{"compound": "Zn₂TeS", "space_group": "P-4m2, No. 115", "method": "Stillinger-Weber (force field)", "enthalpy of mixing ΔH_mix from the F-43m end members ZnTe and ZnS [meV per atom]": 46.34}